Calculated properties

Crystal; Symmetry; System; Functional; Remark; Result
Au-Cu-Sn compound Au2CuSn3; P6_322; (11-20) face, film thickness 7.4 Å; PBEsol; -; surface energy 0.8 J/m2
NbMo7; R-3m; -; r2SCAN-L; -; density of states within about 0.4 eV of the Fermi level 0.559 states/eV per atom
tantalum vanadium germanide (Ta4VGe3); C2/c; neutral vacancy on the Ge sublattice (next to 2 Ge and 8 Ta), periodic cell with 32 atoms; PBEsol; -; density of states within about 0.4 eV of the Fermi level 0.584 states/eV per atom
Ta-Al compound TaAl; P6_3/mmc; neutral vacancy on the Ta sublattice, 36-atom supercell, Ta-rich conditions; SCAN+rVV10; doubtful: it includes the strain energy of another functional's geometry; formation energy 3.5 eV